DFT results

Within r²SCAN, Mn at the Rh(111)/β-Si3N4(0001) coincidence interface (solute replacing the most open Rh atom, one per 1.56 nm², 25:3 surface-cell coincidence, 30° rotation, strain on Si3N4 2% and 2%) (remark: not checked against measurements; an idealized interface, with no sites tried inside the Si3N4) is found to have a segregation energy from a substitutional site in bulk Rh (negative if bound) of -0.41 eV.